CaLaPd8B2 (P6/mmm) by r²SCAN → Vzz(Ca) 2.75 ×10²¹ V/m², Ca quadrupolar asymmetry parameter ηQ 0.00, magnitude of the Ca quadrupole coupling constant 2.71 MHz, highest ν_NQR(Ca) 0.581 MHz, Vzz(La) 11.7 ×10²¹ V/m², La quadrupolar asymmetry parameter ηQ 0.00
NiSeS (P3m1) by r²SCAN+rVV10 → Vzz(S) 2.08 ×10²¹ V/m², S quadrupolar asymmetry parameter ηQ 0.00, magnitude of the S quadrupole coupling constant 3.50 MHz, highest ν_NQR(S) 1.75 MHz
Ti8Sn2Te (C2/m) by r²SCAN → Vzz(Sn) 3.26 ×10²¹ V/m², Sn quadrupolar asymmetry parameter ηQ 0.18, Vzz(Te) 12.7 ×10²¹ V/m², Te quadrupolar asymmetry parameter ηQ 0.45
FrAgZrSe3 (Cmcm) by r²SCAN+rVV10 → Vzz(Fr) 20.6 ×10²¹ V/m², Fr quadrupolar asymmetry parameter ηQ 0.48, Vzz(Ag) -1.88 ×10²¹ V/m², Ag quadrupolar asymmetry parameter ηQ 0.28, Vzz(Zr) 4.20 ×10²¹ V/m², Zr quadrupolar asymmetry parameter ηQ 0.30
YFe2Ge2 (I4/mmm) by r²SCAN → Vzz(Y) -1.22 ×10²¹ V/m², Y quadrupolar asymmetry parameter ηQ 0.00, Vzz(Fe) -0.30 ×10²¹ V/m², Fe quadrupolar asymmetry parameter ηQ 0.00, Vzz(Ge) 6.58 ×10²¹ V/m², Ge quadrupolar asymmetry parameter ηQ 0.00
BaIn3Ga (I4mm) by r²SCAN → Vzz(Ba) 3.26 ×10²¹ V/m², Ba quadrupolar asymmetry parameter ηQ 0.00, magnitude of the Ba quadrupole coupling constant 18.6 MHz, highest ν_NQR(Ba) 9.30 MHz, Vzz(Ga) -1.20 ×10²¹ V/m², Ga quadrupolar asymmetry parameter ηQ 0.00
Zr5NiSb9 (P4/n) by r²SCAN → Vzz(Ni) -3.54 ×10²¹ V/m², Ni quadrupolar asymmetry parameter ηQ 0.00, magnitude of the Ni quadrupole coupling constant 13.9 MHz, highest ν_NQR(Ni) 6.93 MHz
layered LiRhO2 (R-3m) by r²SCAN → Vzz(Li) 0.089 ×10²¹ V/m², Li quadrupolar asymmetry parameter ηQ 0.00, magnitude of the Li quadrupole coupling constant 0.086 MHz, highest ν_NQR(Li) 0.043 MHz, Vzz(Rh) 0.68 ×10²¹ V/m², Rh quadrupolar asymmetry parameter ηQ 0.00
TaFe2Pd9 (P4/mmm) by r²SCAN → Vzz(Ta) -1.85 ×10²¹ V/m², Ta quadrupolar asymmetry parameter ηQ 0.11, magnitude of the Ta quadrupole coupling constant 142 MHz, highest ν_NQR(Ta) 30.4 MHz, Vzz(Fe) 0.47 ×10²¹ V/m², Fe quadrupolar asymmetry parameter ηQ 0.12
La2MnFeO6 (P-1) by r²SCAN+U → Vzz(La) 8.06 ×10²¹ V/m², La quadrupolar asymmetry parameter ηQ 0.27, magnitude of the La quadrupole coupling constant 40.2 MHz, highest ν_NQR(La) 8.54 MHz, Vzz(Mn) 0.77 ×10²¹ V/m², Mn quadrupolar asymmetry parameter ηQ 0.36
V6FePt (Pm-3) by r²SCAN → Vzz(V) 2.12 ×10²¹ V/m², V quadrupolar asymmetry parameter ηQ 0.08, magnitude of the V quadrupole coupling constant 2.67 MHz, highest ν_NQR(V) 0.572 MHz, Vzz(Fe) 0.00 ×10²¹ V/m², Vzz(Pt) 0.00 ×10²¹ V/m²
Co4GaS8 (F-43m) by r²SCAN → Vzz(Co) -2.11 ×10²¹ V/m², Co quadrupolar asymmetry parameter ηQ 0.00, magnitude of the Co quadrupole coupling constant 21.5 MHz, highest ν_NQR(Co) 4.60 MHz, Vzz(Ga) 0.00 ×10²¹ V/m²
LaInGe (Cmcm) by r²SCAN → Vzz(La) -1.60 ×10²¹ V/m², La quadrupolar asymmetry parameter ηQ 0.88, magnitude of the La quadrupole coupling constant 7.97 MHz, highest ν_NQR(La) 1.57 MHz, Vzz(In) -11.9 ×10²¹ V/m², In quadrupolar asymmetry parameter ηQ 0.33
CaPbCr2O8 (P-3m1) by r²SCAN → Vzz(Ca) -3.17 ×10²¹ V/m², Ca quadrupolar asymmetry parameter ηQ 0.00, magnitude of the Ca quadrupole coupling constant 3.12 MHz, highest ν_NQR(Ca) 0.669 MHz, Vzz(Pb) -26.6 ×10²¹ V/m², Pb quadrupolar asymmetry parameter ηQ 0.00
Pd2ScF8 (C2/m) by r²SCAN → Vzz(Sc) -1.27 ×10²¹ V/m², Sc quadrupolar asymmetry parameter ηQ 0.77, magnitude of the Sc quadrupole coupling constant 6.76 MHz, highest ν_NQR(Sc) 1.36 MHz
BiMoO4 (Cmcm) by r²SCAN+U → Vzz(Bi) -34.2 ×10²¹ V/m², Bi quadrupolar asymmetry parameter ηQ 0.36, magnitude of the Bi quadrupole coupling constant 349 MHz, highest ν_NQR(Bi) 57.6 MHz
Y2ScGaO (P4/mmm) by r²SCAN → Vzz(Ga) -2.93 ×10²¹ V/m², Ga quadrupolar asymmetry parameter ηQ 0.00, magnitude of the Ga quadrupole coupling constant 12.1 MHz, highest ν_NQR(Ga) 6.06 MHz, Vzz(O) -0.80 ×10²¹ V/m², O quadrupolar asymmetry parameter ηQ 0.00
La2Ru3RhSi4 (P-4m2) by r²SCAN → Vzz(La) -16.2 ×10²¹ V/m², La quadrupolar asymmetry parameter ηQ 0.07, magnitude of the La quadrupole coupling constant 80.6 MHz, highest ν_NQR(La) 17.3 MHz, Vzz(Rh) 0.76 ×10²¹ V/m², Rh quadrupolar asymmetry parameter ηQ 0.00
ordered Zr0.8Ti0.2N (I4/m) by r²SCAN → Vzz(Zr) 1.31 ×10²¹ V/m², Zr quadrupolar asymmetry parameter ηQ 0.16, magnitude of the Zr quadrupole coupling constant 5.59 MHz, highest ν_NQR(Zr) 1.67 MHz, Vzz(Ti) 1.51 ×10²¹ V/m², Ti quadrupolar asymmetry parameter ηQ 0.00
Na2PtBr4 (I4/mmm) by r²SCAN+rVV10 → Vzz(Na) 0.006 ×10²¹ V/m², Na quadrupolar asymmetry parameter ηQ 0.00, magnitude of the Na quadrupole coupling constant 0.014 MHz, highest ν_NQR(Na) 0.007 MHz, Vzz(Br) 37.5 ×10²¹ V/m², Br quadrupolar asymmetry parameter ηQ 0.05
Sr2VMoO6 (I4/mmm) by r²SCAN+U → Vzz(Sr) -2.14 ×10²¹ V/m², Sr quadrupolar asymmetry parameter ηQ 0.81, magnitude of the Sr quadrupole coupling constant 15.8 MHz, highest ν_NQR(Sr) 2.49 MHz, Vzz(V) -5.09 ×10²¹ V/m², V quadrupolar asymmetry parameter ηQ 0.50
Ca2PdCu3As4 (P-4m2) by r²SCAN → Vzz(Ca) 0.37 ×10²¹ V/m², Ca quadrupolar asymmetry parameter ηQ 0.83, magnitude of the Ca quadrupole coupling constant 0.365 MHz, highest ν_NQR(Ca) 0.073 MHz
ScRhAl (Pnma) by r²SCAN → Vzz(Sc) 1.41 ×10²¹ V/m², Sc quadrupolar asymmetry parameter ηQ 0.37, magnitude of the Sc quadrupole coupling constant 7.50 MHz, highest ν_NQR(Sc) 1.58 MHz, Vzz(Rh) 9.32 ×10²¹ V/m², Rh quadrupolar asymmetry parameter ηQ 0.28
Nb4VGa3 (I4/mcm) by r²SCAN → Vzz(Nb) -2.49 ×10²¹ V/m², Nb quadrupolar asymmetry parameter ηQ 0.46, magnitude of the Nb quadrupole coupling constant 19.3 MHz, highest ν_NQR(Nb) 3.16 MHz, Vzz(V) -2.84 ×10²¹ V/m², V quadrupolar asymmetry parameter ηQ 0.02
NaCdInCl4 (P21/m) by r²SCAN+rVV10 → Vzz(Na) -0.56 ×10²¹ V/m², Na quadrupolar asymmetry parameter ηQ 0.22, magnitude of the Na quadrupole coupling constant 1.40 MHz, highest ν_NQR(Na) 0.707 MHz, Vzz(Cd) -4.96 ×10²¹ V/m², Cd quadrupolar asymmetry parameter ηQ 0.59
C8H10K2O10 (P21/c) by r²SCAN+rVV10 → Vzz(K) 2.05 ×10²¹ V/m², K quadrupolar asymmetry parameter ηQ 0.68, magnitude of the K quadrupole coupling constant 2.99 MHz, highest ν_NQR(K) 1.61 MHz
YbAlPO (Pmc21) by r²SCAN → Vzz(O) 3.90 ×10²¹ V/m², O quadrupolar asymmetry parameter ηQ 0.70, magnitude of the O quadrupole coupling constant 2.41 MHz, highest ν_NQR(O) 0.670 MHz
V5Ir4Pd (P4/mmm) by r²SCAN → Vzz(Pd) 2.17 ×10²¹ V/m², Pd quadrupolar asymmetry parameter ηQ 0.00, magnitude of the Pd quadrupole coupling constant 34.6 MHz, highest ν_NQR(Pd) 10.4 MHz
RuRh3In4 (P4/mmm) by r²SCAN → Vzz(Ru) 2.97 ×10²¹ V/m², Ru quadrupolar asymmetry parameter ηQ 0.00, magnitude of the Ru quadrupole coupling constant 33.0 MHz, highest ν_NQR(Ru) 9.91 MHz
Th6TcPb2 (P-62m) by r²SCAN → Vzz(Tc) 6.03 ×10²¹ V/m², Tc quadrupolar asymmetry parameter ηQ 0.00, magnitude of the Tc quadrupole coupling constant 18.8 MHz, highest ν_NQR(Tc) 3.14 MHz, Vzz(Pb) 16.1 ×10²¹ V/m², Pb quadrupolar asymmetry parameter ηQ 0.00
Rb3TlNp2Te6 (C2/m) by r²SCAN+rVV10 → Vzz(Tl) -1.66 ×10²¹ V/m², Tl quadrupolar asymmetry parameter ηQ 0.59
Fr4USe5 (I4) by r²SCAN+rVV10 → Vzz(Fr) -12.4 ×10²¹ V/m², Fr quadrupolar asymmetry parameter ηQ 0.81, Vzz(U) 55.7 ×10²¹ V/m², U quadrupolar asymmetry parameter ηQ 0.00